DFT results

According to PBE0-D3(BJ)//ωB97X-D3(BJ), the gas-phase reaction Mo(cyclo[CH2CHCHCHCHCHCH])(CO)2 + SiH(OSiH3)3 → MoH(cyclo[CH2CHCHCHCHCHCH])(Si(OSiH3)3)(CO)2 (second reactant: a molecular model of a hydride; surface modeled: silica) (remark: not checked against measurements; the bond is only partly broken in the product) has a reaction enthalpy at 298 K of -129.7 kJ/mol. According to rev-vdW-DF2, subsurface S_i in Al(111) (areal sulfur concentration 2.0 nm⁻², lowest-energy configuration with the atom in the first 2.15 Å below the surface) (remark: this method missed its lab check on pure metals; a host atom moved far off its site) has an absorption energy (S taken from gaseous H2S minus H2, negative if exothermic) of 0.13 eV and an energy relative to S on the surface of 2.00 eV. At the optB88-vdW//rev-vdW-DF2 level, the reaction Cu(hfac)* + O* → Cu* + CF3C(O)2CHC(CF3)O* on Cu(111) (hfac: hexafluoroacetylacetonate) (remark: the same calculation in rev-vdW-DF2 missed its lab check; the saddle is only one stage's, and another may be higher; DFT didn't follow the whole path) shows an activation barrier from the separately adsorbed reactants of 0.56 eV. At the HSE06 on r2SCAN geometries level, an H atom (neighbours Ga at 1.58 Å (which has 3 O), Ga at 2.06 Å (5 O); nearest O at 2.42 and 2.62 Å) at an O vacancy holding one H (charge +1; as H on metal; the missing O was bonded to 3 Ga; nearest metals Ga at 1.8 Å, Ga at 2.0 Å, Ga at 2.0 Å, Zn at 3.2 Å and Ga at 3.4 Å) in amorphous Ga-Zn oxide (Ga:Zn = 5:1) (remark: such values missed their lab check, which had only other elements; a learned potential made the glass; includes a lasting rearrangement of the glass) shows a quadrupole coupling C_Q of ²H of 0.081 MHz and a field-gradient asymmetry η of 0.25. At the transition-state theory on HSE06-D3(BJ)//r2SCAN+rVV10 level, the reaction MoO2Cl2 → MoO2Cl2* (in which the surface's O-Si bond parts) at a full inhibitor layer of (dimethylamino)trimethylsilane (bound by SiMe3(NMe2) → SiC3H9* + C2H6N*; 0.7 per nm²) on dried amorphous SiO2, with strained, exposed Si and 1.4 free OH per nm² (1.45 nm² cell, gas at 10 Pa) (remark: not checked against measurements; an unconfirmed saddle; one patch of a glass that a learned potential made; the product can fall back, so it assumes a further step that takes 1 s; the slab has a lower form; with estimated vibrations) shows a log10 of the net rate per site in s⁻¹, ignoring competing reactions (250 °C) of -0.5, a log10 of the net rate per site in s⁻¹, ignoring competing reactions (400 °C) of -1.4 and a log10 of the net rate per site in s⁻¹, ignoring competing reactions (550 °C) of -3.5. According to ωB97M-V//ωB97X-D3(BJ), gas-phase ligand exchange between SiH₃N(CH₃)₂ and SiCl₄ to form SiH₂ClN(CH₃)₂ and SiHCl₃ (remark: not checked against measurements) has an activation enthalpy at 298 K (from separated reactants, singlet path) of 140.3 kJ/mol. According to r2SCAN + harmonic transition-state theory, an N dangling bond (backed by two Si and one Ga) near the interface of Si3N4 on the polar faces of GaN (1.5 Å into the amorphous Si3N4 from interface 1, the Ga face, (0001), of GaN against Si3N4, total charge 0, reaction: N• + H2 → N-H + H) (remark: one path at one site in one model; the released atom ends up bonded, not free; only H's modes are counted; no tunnelling; not checked against measurements) has a kinetic isotope effect on the reverse rate, hydrogen over deuterium (at 125 °C) of 6.3 and a kinetic isotope effect on the reverse rate, hydrogen over deuterium (at 400 °C) of 3.1. At the RPBE on rescaled rev-vdW-DF2 geometries level, Sb in place of one Co atom 4.3 Å below the Co/Si-terminated CoSi(100) surface (remark: the same calculation in rev-vdW-DF2 missed its lab check on pure metals; the clean slab may be magnetic; metastable, as a structure with a displaced host atom lies over 1 eV lower) shows a substitution energy (Sb taken from gaseous SbH3 minus 3/2 H2, Co returned to ferromagnetic solid Co) of 4.48 eV. At the ωB97M-V//ωB97X-D3(BJ) level, the dissociation of gaseous Fe(CO)₃(N₂)⁻ into Fe(CO)₃⁻ and N₂ (remark: not checked against measurements; a ground state's spin is unsure) shows a dissociation energy at 0 K of 0.70 eV. At the HSE06 ΔSCF on r2SCAN geometries level, Ti on Si's site in Si2N2O [Cmc21] (charge 0, atom: O with 1 Si at 1.62 Å and 1 Ti at 1.80 Å, 1.8 Å from the defect) (remark: such values missed their lab check) shows a core-level O 1s binding-energy shift (relative to the perfect crystal) of -0.82 eV. At the r2SCAN+rVV10 level, Gd- and Nb-codoped o-Hf₀.₅Zr₀.₅O₂ (Pca2₁), Gd at 12.5% and Nb at 12.5% of the cation sublattice (cell relaxed to zero stress, single Hf₁₂Zr₁₂Gd₄Nb₄O₆₄ SQS, all units switched together via the tetragonal structure) (remark: this method missed its lab check; real films switch at far lower fields) shows an intrinsic coercive field from the path's steepest slope (forward) of 7.2 MV/cm and an intrinsic coercive field from the path's steepest slope (backward) of 9.1 MV/cm. According to DFT-r2SCAN, an O atom (bonded to 3 In; to 4 In and 1 Ga without the defect; 3.53 Å from the defect) at an O vacancy holding two H (charge +2; as one H on metal and a hydroxyl; the missing O was bonded to 1 In and 2 Ga; nearest metals Ga at 1.8 Å, Ga at 1.9 Å, In at 2.4 Å, Ga at 3.4 Å and In at 3.8 Å) in a-In-Ga-O (cation ratio In:Ga = 1:1) (remark: not checked against measurements; a learned potential made the glass; without the cell's charged background, about 0.2 eV higher per unit of positive charge; with the core hole its sign may differ) has an initial-state O 1s binding-energy shift (relative to its element's mean in the defect-free film) of -0.40 eV and an initial-state O 1s binding-energy shift (relative to the same atom without the defect) of -0.07 eV. According to r2SCAN-D4//ωB97X-D3(BJ), gaseous TiBr2 (name: titanium dibromide) has a vertical ionization energy of 8.15 eV. At the DFT-r2SCAN level, a vacancy of O next to interstitial H in cubic Y2O3 [Ia-3] (charge -1, atom: O with 4 Y at 2.21 to 2.29 Å, 2.5 Å from the defect) (remark: leaves out electrons in basins with no nucleus) shows a Bader charge of O (ground state) of -1.45 e and a change in the Bader charge of O (from the perfect crystal) of 0.02 e. According to HSE06 on r2SCAN geometries, a Zn atom (bonded to 5 O; to 4 O without the defect; 3.66 Å from the defect) at interstitial H (charge -1; as H on metal; nearest metals Zn at 1.6 Å, In at 2.1 Å, Ga at 2.4 Å, Ga at 3.1 Å and Ga at 3.2 Å) in amorphous In-Ga-Zn oxide (In:Ga:Zn = 1:3:2) (remark: such values missed their lab check; a learned potential made the glass; usually not the lowest form at this charge; includes a lasting rearrangement of the glass) has a quadrupole coupling C_Q of ⁶⁷Zn of 20.0 MHz. According to ωB97M-V/SMD//B3LYP-D4 with 12 explicit outer waters, [Ir(NH₂OH)(H₂O)₅]3+ in water (octahedral, singlet, ligand bound by 1 amine N, protonated at O on N; ligand, in any protonation state: hydroxylamine) has a total intrinsic atomic orbital charge on the outer waters of 0.93 e. At the r2SCAN+rVV10 level, pseudomorphic Nb on Ru(0001) (1 monolayer) shows a work function of 5.27 eV, a shortest distance from the first layer to substrate Ru of 2.82 Å, a Bader charge per atom of the first layer of 0.28 e, a magnitude of the top layer's Hirshfeld spin moment per atom of 0.00 μB and a top layer's d-band centre relative to the Fermi level of 0.81 eV. At the HSE06 on r2SCAN geometries level, an H atom (neighbours Zn at 1.63 Å (which has 3 O), Zn at 1.74 Å (3 O), In at 2.30 Å (4 O); nearest O at 2.49 and 2.76 Å) at interstitial H (charge -1; as H on metal; nearest metals Zn at 1.6 Å, Zn at 1.7 Å, In at 2.3 Å, Ga at 3.3 Å and Zn at 3.5 Å) in low-density amorphous InGaZnO₄ (5.53 g/cm³) (remark: such values missed their lab check, which had only other elements; a learned potential made the glass; usually not the lowest form at this charge) shows a quadrupole coupling C_Q of ²H of 0.072 MHz and a field-gradient asymmetry η of 0.46. At the DFT-r2SCAN level, an O atom (bonded to 1 Ga and 2 Zn; 3.56 Å from the defect) at interstitial H (charge -1; as a hydroxyl; nearest metals Ga at 2.4 Å, Zn at 2.5 Å, Zn at 2.6 Å, Zn at 2.7 Å and Ga at 2.9 Å) in amorphous mixed oxide of indium, gallium and zinc in the atomic proportions 1:3:6 (remark: such values missed their lab check; a learned potential made the glass; metals trap two of the electrons, and in HSE06 such forms are almost never as stable as charge +1; includes a lasting rearrangement of the glass; the sign means little, as η is near 1) shows a quadrupole coupling C_Q of ¹⁷O of -4.76 MHz and a field-gradient asymmetry η of 0.98. At the r2SCAN with a full core hole level, an O atom (neighbours Ga at 1.88 Å (which has 5 O), Ga at 1.92 Å (4 O), Ga at 1.99 Å (6 O)) in amorphous Ga2O3 (defect-free, quenched sample 4, 1 eV broadening, energy scale calibrated to ZnO's measured peak) (remark: not checked against measurements; a learned potential made the glass) shows a peak cross-section of the O K-edge absorption (1st of 3 peaks) of 1.02 Mb, a peak cross-section of the O K-edge absorption (2nd of 3 peaks) of 0.81 Mb and a peak cross-section of the O K-edge absorption (3rd of 3 peaks) of 0.43 Mb. According to ωB97M-V//ωB97X-D3(BJ), the gas-phase protolysis Ru(C2H5)Cp(CO)2 + N2H4 → Ru(NH2NH)Cp(CO)2 + C2H6 (remark: this method missed its lab check on activation energies) has an activation enthalpy at 298 K (from separated reactants, singlet path) of 222.2 kJ/mol. At the ωB97X-D3(BJ) level, the reactant complex of the gas-phase protolysis RhCl3 + HI → RhCl2I + HCl (singlet) shows a H-Cl distance (bond that the reaction forms) of 3.72 Å and a H-Cl Mayer bond order (bond that the reaction forms) of 0.00. At the r2SCAN-D4//ωB97X-D3(BJ) level, the gas-phase dissociation NiH(acac) → Ni(acac) + H (acac: acetylacetonato) (remark: not checked against measurements) shows a bond dissociation energy at 0 K of 2.53 eV. At the r2SCAN+rVV10//rev-vdW-DF2 level, the reaction MoCp2* + O* → Mo(Cp)* + cyclo[CH(O)CHCHCHCH]* on Mo(321) (remark: this method puts whole depositions too far uphill) shows a reaction energy (each species adsorbed separately) of 1.56 eV.